Sr5Pb3ZnO12 [P-62m] by r2SCAN meta-GGA → energy above hull (E_hull) 6 meV atom⁻¹, cohesive energy Ec 4.65 eV per atom, theoretical density 6.86 g/cm3, formation energy per atom including spin-orbit coupling -2.091 eV per atom
Zn2In [P6_3/mmc] by r2SCAN meta-GGA → free-carrier plasma frequency 7.55 eV, root mean square (RMS) electron velocity on the Fermi surface 11.2 ×10⁵ m/s, ρλ 10.5 ×10⁻¹⁶ Ω m², ħω_p,min 7.39 eV, max. plasma freq. 7.86 eV, resistivity–mean free path product along the best axis 9.88 ×10⁻¹⁶ Ω m²